First-principles data

a-Si3N4 with an areal density of 4.3 per nm² for NH2 and 4.3 per nm² for NH, trichloro(cyclopentadienyl)hafnium adsorbed, slab cell with a surface area of 1.16 nm²
functional: r2SCAN+rVV10
remark: one patch of a glass that a learned potential made; the slab has a lower form
shortest hafnium–nitrogen distance, from the molecule to the surface: 2.36 Å
shortest chlorine–hydrogen distance, from the molecule to the surface: 2.18 Å
maximum Hf-Cl bond elongation upon adsorption: 10 %
total Bader charge of the adsorbed molecule: -0.14 e

NH2-functionalized α-cristobalite SiO2(101) (4.9 groups nm⁻²), HfCl4 adsorbed, slab cell with a surface area of 1.63 nm²
functional: r2SCAN+rVV10
remark: the slab has a lower form; the surface is metastable, as it has a lower form
shortest hafnium–nitrogen distance, from the molecule to the surface: 2.34 Å
shortest hafnium–oxygen distance, from the molecule to the surface: 2.57 Å
shortest chlorine–hydrogen distance, from the molecule to the surface: 2.59 Å
maximum Hf-Cl bond elongation upon adsorption: 4 %
total Bader charge of the adsorbed molecule: -0.12 e